Computed values

ordered Al0.5In0.5As in P-3m1 (external pressure of 2 GPa) was studied in LDA, where its average DOS within approximately ±0.2 eV of the Fermi level equals 0.452 states/eV per atom.
FeLa2O6Ti in P4/mmm was studied in r2SCAN, where its average DOS within approximately ±0.2 eV of the Fermi level equals 0.235 states/eV per atom, its spin polarisation of the electronic states near the Fermi level equals -65.99 % and its maximum local spin moment equals 3.686 Bohr magnetons.
CoNi2Si6 in P-3m1 (+6.75% shear strain between [1-100] and [0001]) was studied in LDA, where its average DOS within approximately ±0.2 eV of the Fermi level equals 0.193 states/eV per atom, its elastic strain energy equals 13.71 meV/atom and its shear stress τ equals 5.263 GPa.
Within LDA, 1T'-TaTe2 in C2/m (+1.6% biaxial strain in the (001) plane) is found to have an average DOS within approximately ±0.2 eV of the Fermi level of 0.398 states/eV per atom.